Within r²SCAN+rVV10, non-crystalline Si37C38H25 (at.%, ρ = 1.793 g/cm³) (remark: a learned potential made the glass) is found to have a constant-volume specific heat (harmonic approximation, 100 K) of 0.188 J g⁻¹ K⁻¹, a constant-volume specific heat (harmonic approximation, 150 K) of 0.362 J g⁻¹ K⁻¹, a constant-volume specific heat (harmonic approximation, 200 K) of 0.535 J g⁻¹ K⁻¹, a constant-volume specific heat (harmonic approximation, 250 K) of 0.694 J g⁻¹ K⁻¹, a constant-volume specific heat (harmonic approximation, 300 K) of 0.830 J g⁻¹ K⁻¹ and a constant-volume specific heat (harmonic approximation, 400 K) of 1.03 J g⁻¹ K⁻¹.

Within r²SCAN+rVV10, non-crystalline Ge23As42Te35 (remark: a learned potential made the glass; this method failed its lab check; its conductivities tend to be low) is found to have a vibrational thermal conductivity at 100 K in the Allen–Feldman model of 0.134 W m-1 K-1, a vibrational thermal conductivity at 150 K in the Allen–Feldman model of 0.141 W m-1 K-1, a vibrational thermal conductivity at 200 K in the Allen–Feldman model of 0.144 W m-1 K-1, a vibrational thermal conductivity at 250 K in the Allen–Feldman model of 0.145 W m-1 K-1, a vibrational thermal conductivity at 400 K in the Allen–Feldman model of 0.147 W m-1 K-1 and a vibrational thermal conductivity at 500 K in the Allen–Feldman model of 0.147 W m-1 K-1.

amorphous Ni50Ta30B20 was studied in r2SCAN (remark: a learned potential made the glass; not converged), where its thermoelectric power at room temperature equals 2.0 μV/K.

Within r2SCAN, amorphous Zn48Sn28Si18In6 oxide (remark: a learned potential made the glass) is found to have a static dielectric constant of 12.325.